Simulation summary

compound	system	functional	remark	result
pristine Si(100) in the p(2×2) asymmetric-dimer structure	recoil ejection of Si from the surface, kick 25° from the outward normal at a random open azimuth to the Si atom, which has 3 Si-Si bonds to the surface and is outermost, 1.18 nm² cell at 0 K	RPBE on r²SCAN geometries	the same calculation in r2SCAN missed its lab check on differences between elements' cohesive energies	rigid dissociation energy for loss of neutral Si (no atoms relaxed) 5.76 eV
amorphous SiO2 with 4.1 Si-CH3 per nm²	recoil ejection of O from the surface, PKA: O with 2 O–Si bonds to the surface, depth from topmost atom: 1.86 Å, direction: outward normal, cell: 1.45 nm², temperature: 0 K	RPBE on r²SCAN geometries	not checked against measurements; a learned potential made the glass	rigid dissociation energy for loss of neutral O (no atoms relaxed) 8.40 eV
bare TiN(100) surface	recoil ejection of N from the surface, kick 50° from the outward normal at a random open azimuth to the N atom, which has 5 N-Ti bonds to the surface and is outermost, 0.71 nm² cell at 0 K	r2SCAN	not checked against measurements	rigid dissociation energy for loss of neutral N (no atoms relaxed) 8.37 eV
initially bare monoclinic HfO2(-111), then modified (O replaced by 2 Br: 0.8 per nm²)	recoil ejection of Br from the surface, kick along the outward normal to the Br atom, which has 2 Br-Hf bonds to the surface and lies 0.20 Å below the highest atom, 1.31 nm² cell at 0 K	RPBE on r²SCAN geometries	not checked against measurements	rigid dissociation energy for loss of neutral Br (no atoms relaxed) 4.52 eV
β-Si3N4(0001) with 6.0 NH2 and 6.0 NH per nm², then modified (NH2 replaced by Cl: 0.7 per nm²)	recoil ejection of Cl from the surface, kick along the outward normal to the Cl atom, which has 1 Cl-Si bond to the surface and lies 0.48 Å below the highest atom, 1.50 nm² cell at 0 K	PBEsol on r²SCAN geometries	not checked against measurements	rigid dissociation energy for loss of neutral Cl (no atoms relaxed) 5.19 eV
Ru(0001), with a full layer of H in fcc hollows	recoil ejection of H from the surface, hydrogen at the very top of the slab, attached through 3 H–Ru bonds, recoiling perpendicularly outward, 0 K, 1.01 nm² cell	PBEsol on r²SCAN geometries	the same calculation in r2SCAN missed its lab check on differences between elements' cohesive energies	rigid dissociation energy for loss of neutral H (no atoms relaxed) 3.06 eV
Si0.5Ge0.5(100)-(2×1), with one H on each dimer atom	recoil ejection of GeH from the surface, kick along the outward normal to the group GeH as a whole, which has 1 Ge-Ge and 2 Ge-Si bonds to the surface and whose Ge lies 1.46 Å below the highest atom, 1.22 nm² cell at 0 K	PBEsol on r²SCAN geometries	not checked against measurements	energy cost of removing a neutral GeH group with both fragment and surface held rigid 6.31 eV
initially clean Cu(111) with 1.5 F atoms added per nm²	recoil ejection of F from the surface, fluorine at the very top of the slab, attached through 3 F–Cu bonds, recoiling perpendicularly outward, 0 K, 0.66 nm² cell	PBEsol on r²SCAN geometries	the same calculation in r2SCAN missed its lab check on differences between elements' cohesive energies	rigid dissociation energy for loss of neutral F (no atoms relaxed) 4.41 eV
pristine Ge(100) in the p(2×2) asymmetric-dimer structure	recoil ejection of Ge from the surface, kick 25° from the outward normal at a random open azimuth to the Ge atom, which has 3 Ge-Ge bonds to the surface and is outermost, 1.28 nm² cell at 0 K	RPBE on r²SCAN geometries	the same calculation in r2SCAN missed its lab check on differences between elements' cohesive energies	rigid dissociation energy for loss of neutral Ge (no atoms relaxed) 4.39 eV
AlN(10-10), with one F on each top Al and one H on each top N	recoil ejection of NH from the surface, NH launched as a whole along the outward normal, its N having 3 bonds to surface Al and lying 1.60 Å below the outermost atom, 0.93 nm² surface cell, T = 0 K	RPBE on r²SCAN geometries	not checked against measurements	energy cost of removing a neutral NH group with both fragment and surface held rigid 7.24 eV
initially clean W(110) with 3.5 Cl atoms added per nm²	recoil ejection of Cl from the surface, chlorine at the very top of the slab, attached through 3 Cl–W bonds, recoiling perpendicularly outward, 0 K, 0.85 nm² cell	PBEsol on r²SCAN geometries	the same calculation in r2SCAN missed its lab check on differences between elements' cohesive energies	rigid dissociation energy for loss of neutral Cl (no atoms relaxed) 4.64 eV
fluorinated α-Al2O3(0001), with 15.3 bridging F per nm²	recoil ejection of O from the surface, PKA: O with 4 O–Al bonds to the surface, depth from topmost atom: 2.07 Å, direction: outward normal, cell: 1.37 nm², temperature: 0 K	RPBE on r²SCAN geometries	not checked against measurements	rigid dissociation energy for loss of neutral O (no atoms relaxed) 9.33 eV
bare TiC(100) surface	recoil ejection of C from the surface, carbon at the very top of the slab, attached through 5 C–Ti bonds, recoiling perpendicularly outward, 0 K, 0.75 nm² cell	r2SCAN	not checked against measurements	rigid dissociation energy for loss of neutral C (no atoms relaxed) 9.01 eV